Simulation summary

Formula, System, Theory, Remark, "Ga 2p XPS binding energy shift from the pristine host (initial-state approximation, one atom 1.9 Å away from the defect center) [eV]", "Ga 2p XPS binding energy shift from the pristine host (initial-state approximation, one atom 2.3 Å away from the defect center) [eV]", "Ga 2p XPS binding energy shift from the pristine host (initial-state approximation, one atom 3.1 Å away from the defect center) [eV]", "Ga 2p XPS binding energy shift from the pristine host (initial-state approximation, one atom 3.8 Å away from the defect center) [eV]"
β-gallia, "calcium-on-gallium substitution complexed with interstitial lithium (Ca_Ga–Li_i), Ga site (6 × O, 1.94–2.07 Å), q = 0", r2SCAN, "such values missed their lab check, which had only other elements", 0.21, 0.11, 0.32, 0.29